DFT results

When SrCaAu6 [Pm-3] is calculated with DFT (r2SCAN), the ε2 at 3 eV excluding the intraband (Drude) term is 13 and the ε2 at 5 eV excluding the intraband (Drude) term is 4.8.